First-principles data

bare Pt(111), surface Pt atom (bonded to 9 Pt, and to Zn of the adsorbate; level with the adsorbate-free surface's top heavy atom; one of 3 alike) beside the adsorbed product of the step ZnEt* → Zn* + Et* (earlier: ZnEt2 dissociates at its bond to Et), coverage 0.94 per nm²
functional: r2SCAN+rVV10
remark: the program warned about the relaxation's electronic state; the product may have lower forms
d_min(Pt–Pt): 2.74 Å
longest Pt–Pt bond: 2.89 Å
Pt–Zn bond length to the adsorbate: 2.49 Å